Computed values

AFQMC on cohesion (with the RPA's size correction) gives MoB2O6 [Cm] a cohesive energy from auxiliary-field quantum Monte Carlo of 6.05 eV atom⁻¹ and a fraction of the cohesive energy due to electron correlation of 40 %. AFQMC on cohesion (with the RPA's size correction) gives ZrOSe [P4/nmm] a cohesive energy from auxiliary-field quantum Monte Carlo of 6.45 eV atom⁻¹ and a fraction of the cohesive energy due to electron correlation of 35 %.